Computed values

With r2SCAN+rVV10, we obtain for a shorted capacitor of polar (Pca21) HfO2 (001) between Mo(110) electrodes (8 cation planes thick, bcc Mo strained to fit the film, abrupt single-domain model, polarization counted from cubic fluorite, polarized from bottom to top, with one O moved from the film's outermost layer into the electrode at the bottom interface, one per 79 Å², neutral cell) (remark: not checked against measurements) a net electrons gained by the bottom electrode's host atoms from the defect (QTAIM) of -0.23, a Bader electron transfer from the defect to the top electrode atoms of -0.04, a QTAIM charge of the moved O of -1.14 e and a depth of the moved O beyond the electrode's interfacial metal plane of 0.72 angstrom.